Computed values

Q: What does DFT (r2SCAN) give for the F_O defect in a-In-Ga-Zn-O with a cation ratio of In:Ga:Zn = 10:1:1 (+1 charge state, F as fluoride coordinated to Ga (1.87 Å) and Zn (2.14 Å)) (remark: a learned potential made the glass)?
A: The highest local vibrational mode frequency of the defect (harmonic, frozen host) is 460 cm^-1 and the Bader partial charge on that fluorine is -0.80 e.

Q: What does DFT (r2SCAN) give for the O-site Cl dopant in low-density a-InGaZnO$_{4}$ (5.53 g/cc) (charge +1, as a chloride ion, with Cl bonded to In at 2.56 Å, In at 2.58 Å, Zn at 2.64 Å) (remark: a learned potential made the glass)?
A: The highest local vibrational mode frequency of the defect (harmonic, frozen host) is 262 cm^-1 and the Bader partial charge on that chlorine is -0.66 e.

Q: What does DFT (r2SCAN) give for chlorine incorporated in place of oxygen in an amorphous Ga-Zn-O network (Ga-to-Zn ratio of 1 to 1) (charge +1, as a chloride ion, with Cl bonded to Ga at 2.25 Å, Zn at 2.38 Å) (remark: a learned potential made the glass)?
A: The highest local vibrational mode frequency of the defect (harmonic, frozen host) is 301 cm^-1 and the Bader partial charge on that chlorine is -0.63 e.

Task: estimate the DFT (r2SCAN) result for O at an interstitial site in amorphous In-Zn oxide (In:Zn = 5:1 at. ratio) (charge -2, as an oxide ion, with O bonded to Zn at 1.91 Å, Zn at 1.92 Å, In at 2.04 Å) (remark: a learned potential made the glass; in a larger cell the conduction band may take its electrons).
Answer: highest local vibrational mode frequency of the defect (harmonic, frozen host) 604 cm^-1 and Bader partial charge on that oxygen -1.25 e